optB88-vdW gives LaTaSi₃ (112̄0) (No. 194) (thickness t = 9.3 Å) a DOS near EF (about ±0.2 eV) of 0.719 states/eV per atom. r²SCAN predicts that the (001) surface of RhPt3In (Cmcm) (7.9 Å film) has a DOS near EF (about ±0.2 eV) of 1.034 states/eV per atom. BLYP gives BaIrRhP₂ (1 0 0) (No. 119) (thickness t = 3.9 Å) a DOS near EF (about ±0.2 eV) of 1.054 states/eV per atom. GGA-PBEsol predicts that ZrTiFe₂ (1 1 0) (No. 123) (thickness t = 8.5 Å) has a DOS near EF (about ±0.2 eV) of 1.013 states/eV per atom.